{"compound": "CsAg2Sb2", "space_group": "I4/mmm", "method": "r2SCAN+rVV10", "enthalpy of formation [eV per atom]": -0.1}
{"compound": "rhombohedral calcium nitride chloride", "space_group": "R-3m", "method": "HSE06", "calculated E_gap [eV]": 3.6}
{"compound": "Cs2AgRhI6", "space_group": "Fm-3m", "method": "r2SCAN", "volume [Å3/atom]": 38}
{"compound": "monoclinic CaFeF6", "space_group": "Cc", "system": "element: Li", "method": "the filling of voids (a learned potential's choice of filling)", "lithium atoms accommodated per host formula unit": 1}
{"compound": "trigonal cesium hexafluoroplatinate(IV)", "space_group": "P-3m1", "method": "HSE06", "calculated E_gap [eV]": 5.0}
{"compound": "monoclinic RbCaLuSe3", "space_group": "P2_1/m", "method": "r2SCAN+rVV10", "enthalpy of formation [eV per atom]": -2.1}
{"compound": "WMoF6", "space_group": "P21/c", "method": "r2SCAN", "ρ [g cm⁻³]": 5.78, "decomposition energy ΔEd (compound minus competing phases) [meV per atom]": 163, "E_coh per atom [eV per atom]": 4.76}
{"compound": "monoclinic AgVP2Se6", "space_group": "C2", "method": "PBE", "ρ [g cm⁻³]": 4.25, "decomposition energy ΔEd (compound minus competing phases) [meV per atom]": 13, "E_coh per atom [eV per atom]": 3.33}